Calculations on ZnAl$_2$GeN$_4$ in #121 (wavelength: 589) with HSE06 with independent particles yield a HSE06 absorption coefficient at 589 nm of 0 per μm, an ion-clamped IPA dielectric constant computed on HSE06 bands of 4.38 and a V$_d$ (HSE06 bands) of 34.5.